1. In2AlSb3(11-20) surface (No. 156), 4.5 Å film: HSE06@PBE computed smallest direct gap 1.868 eV